Simulation summary

At the derived from the RPA on formation and cohesion (on PBEsol's orbitals) level, LiB3 (P4/mbm) shows a formation energy per lithium atom in the random phase approximation of -0.99 eV.
At the r2SCAN+rVV10 level, orthorhombic Rb5Te2Br (No. 44) shows a magnetization M of 0.0 μB/atom.
At the r2SCAN level, ZrMnAs2 (I-42d) shows a cell volume per atom of 26 Å^3/atom.
At the r2SCAN+U level, monoclinic iron orthovanadate (No. 5) shows a magnetization M of 0.0 μB/atom.
At the HSE06 level, Li2BaF4 (P2) shows a theoretical E_g (direct) of 9.02 eV.
According to r2SCAN, ScCuSn (P63mc) has a modulus of elasticity in shear of 62 GPa and a modulus of elasticity of 152 GPa.
At the PBE level, tetragonal SrTc2O8 (No. 87) shows a crystallographic density D_x of 2.80 g/cm3, a signed distance to the hull of all other phases (positive above) of -292 meV per atom and a cohesive energy (E_coh) of 5.57 eV atom⁻¹.
At the r2SCAN level, hexagonal EuNiP (No. 194) shows an E_form of -1.1 eV atom⁻¹.
According to r2SCAN+U+rVV10, W2Cl7 (P42/mmc) has a magnetization M of 0.0 μB/atom.
According to r2SCAN, monoclinic Pb2ZnOsO6 (No. 12) has a magnetization M of 0.2 μB/atom.
At the PBE level, Cs2Mn3S4 (Ibam) shows a crystallographic density D_x of 3.98 g/cm3, a signed distance to the hull of all other phases (positive above) of -95 meV per atom and a cohesive energy (E_coh) of 3.77 eV atom⁻¹. Experiment gives Cs2Mn3S4 (Ibam) a density of 3.83 g/cm³ (orthorhombic, single crystal, pycnometry).
According to r2SCAN+U, monoclinic sodium nickel dioxide (No. 13) has a crystallographic density D_x of 4.81 g/cm3. Experiment gives NaNiO2 (monoclinic low-temperature form, C2/m) a density of 4.72 g/cm³.